| crystal | space group | case | theory | remark | result |
|---|---|---|---|---|---|
| Si(110) covered with hydrogen except at the reacting site | - | band of the Si-H stretch of SiH3 bonded to Si (the higher in wavenumber of 2 such; one mode per cell) at the reacting site after the step SiH3CH3(g) → SiH3* + CH3* (at two bonded surface atoms (bare Si and bare Si)), slab model with a cell area of 1.3 nm² | rev-vdW-DF2 | the product may have lower forms | harmonic wavenumber 2175 cm-1 |
| GaN(0001), with NH2 on three in four of the top Ga atoms and NH3 on the rest | - | band of the Ga-N stretch of NH2 bonded to Ga (mixed with the torsion of NH2 bonded to Ga; 11 modes per cell), 1.0 nm² cell | rev-vdW-DF2 | the slab has an unscreened polarization field | harmonic wavenumber (intensity-weighted mean) 533 cm-1 |
| monoclinic zirconia | P2₁/c | La incorporated on the Zr sublattice adjacent to C incorporated on the O sublattice, charge 0, at a 4-fold site of O, C1 symmetry, local vibrational mode: the 2nd highest of 2, an asymmetric Zr-C-Zr stretch | HSE06 at r2SCAN's lattice | its lab check passed, but had no case like this; may lie within the host's longitudinal optical band | harmonic wavenumber 818 cm-1 |
| GaAs (gallium arsenide) | - | Si incorporated on the As sublattice adjacent to Ga on the As site, charge -1, Cs symmetry, local vibrational mode: the highest of 3 | PBEsol at r2SCAN's lattice | the structure may be metastable in r2SCAN | harmonic wavenumber (64-site cell, one k-point) 378 cm-1 |
| C-type yttrium oxide | - | vacant O site adjacent to Si incorporated on the Y sublattice, charge +3, C1 symmetry, local vibrational mode: the highest of 4 | HSE06 at r2SCAN's lattice | its lab check passed, but had no case like this | harmonic wavenumber 824 cm-1 |
| bare Ir(111) | - | band of the symmetric C-H stretch of CH2 bonded to C and Ir (mixed with the antisymmetric C-H stretch of CH3 bonded to C; one mode per cell) at the reacting site after the step ZnEt2 → ZnEt* + Et*, 1.0 nm² cell | r2SCAN+rVV10 | such values missed their lab check in r2SCAN+rVV10; noisy force constants; the product may have lower forms | harmonic wavenumber 3000 cm-1; anharmonic wavenumber (Morse estimate) 2864 cm-1; harmonic wavenumber with D in place of H 2179 cm-1 |
| bare Cu(111) | - | band of the antisymmetric Mo-C stretch of C bonded to Mo and O (3 modes per cell) at the reacting site after the step Mo(CO)6 → Mo(CO)5* + CO*, 0.9 nm² cell | rev-vdW-DF2 | such values missed their lab check in r2SCAN+rVV10; the product may have lower forms | harmonic wavenumber (intensity-weighted mean) 386 cm-1 |
| hexagonal lanthanum oxide | P3̄m1 | vacant O site adjacent to Al incorporated on the La sublattice, charge -1, at a 4-fold site of O, C1 but nearly Cs symmetry, local vibrational mode: the highest of 2 | RPBE at r2SCAN's lattice | its lab check passed, but had no case like this | harmonic wavenumber 553 cm-1 |
| 2H-tungsten diselenide | P6₃/mmc | vacant Se site adjacent to Cl incorporated on the Se sublattice, 2H polytype, at the measured lattice, charge 0, C1 symmetry, local vibrational mode: the only one | DFT (PBEsol) | may lie within the host's longitudinal optical band | harmonic wavenumber 317 cm-1 |
| a-InGaZnO₄ terminated by OH at an areal density of 6.9 nm⁻² | - | gain peak (mostly the O-H stretch of hydrogen-bonded OH bonded to Ga and In) in the infrared difference spectrum (after less before, reacting groups only, field normal to the surface, 20 cm-1 line width) of the step O-MoO2Cl* + H2O → O-MoO2(OH)* + HCl (earlier: MoO2Cl2 binds at O-H and loses Cl as HCl), slab model with a cell area of 1.2 nm² | r2SCAN+rVV10 | such values missed their lab check in r2SCAN+rVV10; one small patch, and a learned potential made the glass; the product may have lower forms | harmonic wavenumber 3602 cm-1 |
| hydroxylated α-cristobalite SiO₂(101) (single silanols, 4.9 OH/nm²) | - | band of the O-H stretch of OH bonded to Si (one mode per cell) at the reacting site before the step O-SiMe3* + InMe3 → O-InMe2* + SiMe4 (earlier: SiMe3(NMe2) binds at O-H and loses NMe2 as HNMe2), slab model with a cell area of 1.6 nm² | r2SCAN+rVV10 | such values missed their lab check in r2SCAN+rVV10 | harmonic wavenumber 3783 cm-1; anharmonic wavenumber (Morse estimate) 3594 cm-1; harmonic wavenumber with D in place of H 2755 cm-1 |
| hydroxylated monoclinic HfO2(-111), with 2.3 terminal OH and 2.3 bridging OH per nm² | - | gain peak (mostly the O-H stretch of OH bonded to Hf) in the infrared difference spectrum (after less before, reacting groups only, field normal to the surface, 20 cm-1 line width) of the step O-H* + O-Hf(OH)3* → (O)2Hf(OH)2* + H2O (earlier: HfCl4 binds at O-H and loses Cl as HCl, then H2O replaces the grafted group's Cl with OH, releasing HCl (three times)), 1.3 nm² cell | r2SCAN+rVV10 | such values missed their lab check in r2SCAN+rVV10; the product may have lower forms | harmonic wavenumber 3924 cm-1 |
| hydroxylated α-Al₂O₃(0001) (15.3 bridging OH/nm²) | - | gain peak (mostly the O-H stretch of hydrogen-bonded OH bonded to two Al and Zn) in the infrared difference spectrum (after less before, reacting groups only, field normal to the surface, 20 cm-1 line width) of the step O-SiMe3* + ZnEt2 → O-ZnEt* + SiMe3Et (earlier: SiMe3(NMe2) binds at O-H and loses NMe2 as HNMe2), slab model with a cell area of 1.4 nm² | r2SCAN+rVV10 | such values missed their lab check in r2SCAN+rVV10; the product may have lower forms | harmonic wavenumber 3516 cm-1 |
| Ge (germanium) | - | F interstitial defect adjacent to a F interstitial defect, at the measured lattice, charge 0, C2h symmetry, local vibrational mode: the 3rd highest of 4, shared by the defect's F and F | DFT (PBEsol) | the cell may be too small | harmonic wavenumber (64-site cell, one k-point) 332 cm-1 |
| bare Ru(0001) | - | band of the C-H stretch of CH2 bonded to three Ru (the lower in wavenumber of 2 such; one mode per cell) at the reacting site after the step Me* → CH2* + H* (earlier: Me is adsorbed alone), 1.0 nm² cell | DFT (PBEsol) | such values missed their lab check in r2SCAN+rVV10; the product may have lower forms | harmonic wavenumber 1875 cm-1 |
| bixbyite indium oxide | Ia3̄ | S incorporated on the O sublattice, charge +2, C1 symmetry, local vibrational mode: the only one, mainly a stretch of O-S | r2SCAN meta-GGA | its lab check passed, but had no case like this | harmonic wavenumber 749 cm-1; harmonic wavenumber (³⁴S in place of ³²S at the defect's S) 743 cm-1; harmonic wavenumber (¹⁸O in place of ¹⁶O at an O 1.68 Å from the defect's S) 721 cm-1 |
| β-Si₃N₄(0001) with 6.0 NH₂/nm² and 6.0 NH/nm² | - | band of the symmetric Si-Cl stretch of Cl bonded to Si (mixed with the skeletal bend at SiH bonded to two Cl and N; one mode per cell) at the reacting site after the step N-H* + SiHCl3 → N-SiHCl2* + HCl, slab model with a cell area of 1.5 nm² | rev-vdW-DF2 | such values missed their lab check in r2SCAN+rVV10; the product may have lower forms; less sure, as it couples to atoms that were held | harmonic wavenumber 486 cm-1 |
| rhombohedral lanthanum aluminate | - | H interstitial defect adjacent to a H interstitial defect, charge 0, Ci symmetry, local vibrational mode: the 2nd highest of 5, a hindered rotation of H2, far from harmonic | HSE06 at r2SCAN's lattice | - | harmonic wavenumber 1809 cm-1 |
| GaP (gallium phosphide) | - | H interstitial defect adjacent to a vacant P site, charge -1, Cs symmetry, local vibrational mode: the highest of 3, mainly a stretch of Ga-H | HSE06 at r2SCAN's lattice | rough, as the stretch pulls hard on its neighbours | harmonic wavenumber (64-site cell, one k-point) 1713 cm-1 |
| rutile tin dioxide | P4₂/mnm | vacant O site adjacent to N incorporated on the O sublattice, charge +1, Cs but nearly C2v symmetry, local vibrational mode: the only one | r2SCAN meta-GGA | its lab check passed, but had no case like this | harmonic wavenumber 830 cm-1; harmonic wavenumber (¹⁵N in place of ¹⁴N at the defect's N) 805 cm-1 |
| NH₂/H-terminated AlN(101̄0) (one NH₂ on each surface Al, one H on each surface N) | - | band of the bend of NH bonded to three Al (the 4th highest in wavenumber of 4 such; 2 modes per cell) at the reacting site before the step N-H* + N-Hf(NH2)3* → (N)2Hf(NH2)2* + NH3 (earlier: HfCl4 binds at N-H and loses Cl as HCl, then NH3 replaces the grafted group's Cl with NH2, releasing HCl (three times)), slab model with a cell area of 0.9 nm² | rev-vdW-DF2 | - | harmonic wavenumber (intensity-weighted mean) 872 cm-1 |
| beta-Ga2O3 | C2/m | N on O's site next to Si on Ga's site, charge 0, at a 4-fold site of O and a 4-fold site of Ga, Cs symmetry, local vibrational mode: the highest of 4, shared by the defect's N and Si | RPBE at r2SCAN's lattice | its lab check passed, but had no case like this | harmonic wavenumber 928 cm-1 |
| adsorbate-free Mo(110) | - | band of the bend of NH bonded to three Mo (2 modes per cell) at the reacting site after the step NH2* → NH* + H* (earlier: NH2 is adsorbed alone), slab model with a cell area of 1.1 nm² | r2SCAN+rVV10 | such values missed their lab check in r2SCAN+rVV10; the product may have lower forms | harmonic wavenumber (intensity-weighted mean) 668 cm-1; harmonic wavenumber with D in place of H 496 cm-1 |
| adsorbate-free Pt(111) | - | band of the symmetric Mo-Cl stretch of Cl bonded to Mo (one mode per cell) at the reacting site after the step MoO2Cl2 → MoOCl2* + O*, slab model with a cell area of 1.1 nm² | DFT (PBEsol) | such values missed their lab check in r2SCAN+rVV10; the product may have lower forms | harmonic wavenumber 361 cm-1 |
| β-silicon carbide | - | C on the Si site adjacent to C on the Si site, 3C polytype, charge +1, Cs symmetry, local vibrational mode: the 3rd highest of 5, mostly of atoms other than the defect's C and C, in a phonon gap | RPBE at r2SCAN's lattice | its lab check passed, but had no case like this | harmonic wavenumber 705 cm-1 |